normal-density amorphous SiO$_{2}$ prepared by bond switching with a single Na interstitial, charge +1, Fermi level at mid-gap, mean over cells' lowest sites
functional: r2SCAN+rVV10 on r2SCAN geometries
remark: not checked against measurements; the glass is a bond-switching model
solution energy referenced to bulk Na: -1.95 eV
dissolution energy with respect to a free Na atom: -3.08 eV

TaC (Fm-3m), Au on C's site, rich limits set by the pure elements or spontaneous vacancies, ignoring other compounds
functional: DFT-r2SCAN
remark: not checked against measurements
defect formation energy of dissolved Au, Ta-rich chemical potentials, bulk Au reference: 4.93 eV
defect formation energy of dissolved Au, C-rich chemical potentials, bulk Au reference: 5.56 eV